Crystal & Space group & Functional & Shear modulus of elasticity [GPa] & Modulus of elasticity [GPa] \\
\hline
Ta3N5 & Cmcm & r2SCAN+rVV10 & 109 & 286 \\
BaFeTeO6 & P312 & r2SCAN+U & 39 & 104 \\
Co16Si15As & Fm-3m & DFT (r2SCAN) & 88 & 234 \\
Zr4Ru2In5 & P2/m & DFT (r2SCAN) & 51 & 131 \\
FeZn & P4/mmm & DFT (r2SCAN) & 55 & 147 \\
Cu7FeV8O32 & Cm & r2SCAN+U+rVV10 & 49 & 129 \\
Ti2PdN & P63/mmc & DFT (r2SCAN) & 75 & 199 \\
YScS2 & R-3m & DFT (r2SCAN) & 51 & 132 \\
Ni7ZnP2 & I4/mmm & DFT (r2SCAN) & 83 & 218 \\
BaNiF6 & R-3m & r2SCAN+U & 26 & 67 \\
CuPdAsSe2 & Cmc21 & DFT (r2SCAN) & 30 & 81 \\
InGaSnO5 & P2/m & DFT (r2SCAN) & 65 & 170 \\